Calculated properties

crystal  symmetry  theory  result
La4IrAu  No. 11  r²SCAN  400–700 nm absorption cross section per volume of a sphere in water in the small-particle limit 24 μm²/μm³; 700–1350 nm absorption cross section per volume of a sphere in water in the small-particle limit 4.7 μm²/μm³
Na3Sr3BiSb2  No. 189  r²SCAN+rVV10  n-type DOS effective mass 0.21 mₑ; effective density of states at the conduction band edge at 300 K 2.4e+18 per cm³; gap to the next-higher conduction band 0.19 eV; effective mass of holes 0.51 mₑ; hole density-of-states effective mass 0.76 mₑ; valence band effective density of states N_v at 300 K 1.7e+19 per cm³
ZrIr  No. 221  r²SCAN  reflectance at a wavelength of 450 nm 38 %; reflectance at a wavelength of 550 nm 29 %; reflectance at a wavelength of 633 nm 54 %; reflectance at a wavelength of 650 nm 60 %
LaSc2ZrO  No. 123  r²SCAN  theoretical E_gap 0.00 eV
Mg8Pd2Ag  No. 12  r²SCAN  Drude plasma frequency 6.27 eV; Fermi velocity v_F (rms) 9.71 ×10⁵ m/s; bulk resistivity × electron mean free path 12.7 ×10⁻¹⁶ Ω m²; lowest free-carrier plasma energy 5.51 eV; ω_p,max 6.77 eV; ρλ along the most favorable axis 10.9 ×10⁻¹⁶ Ω m²
ordered Ta0.5Nb0.5Pd2  No. 47  r²SCAN  imaginary dielectric function ε_2 (interband only) at 0.5 eV 32; imaginary dielectric function ε_2 (interband only) at 0.75 eV 25; imaginary dielectric function ε_2 (interband only) at 1 eV 23; imaginary dielectric function ε_2 (interband only) at 1.25 eV 27; imaginary dielectric function ε_2 (interband only) at 1.5 eV 23; imaginary dielectric function ε_2 (interband only) at 2 eV 21
SrPtAuIn  No. 160  r²SCAN  number of electrons in occupied 5d states per Pt atom 9.3; normalized first moment of the occupied Pt 5d projected density of states about E_F -2.90 eV; number of electrons in occupied 5d states per Au atom 9.7; normalized first moment of the occupied Au 5d projected density of states about E_F -4.78 eV; number of electrons in occupied 5s states per In atom 1.4; normalized first moment of the occupied In 5s projected density of states about E_F -6.09 eV
CaIrGaSn  No. 38  r²SCAN  volume per atom 20.8 Å³/atom